First-principles data

PET-OMAD-S (machine-learned potential) predicts that PbTiO3 (P4mm) ((001) in-plane biaxial strain of +3%) has a total energy per atom referenced to zero strain of 11.28 meV/atom and a mean biaxial stress (tension positive) of 5.336 GPa.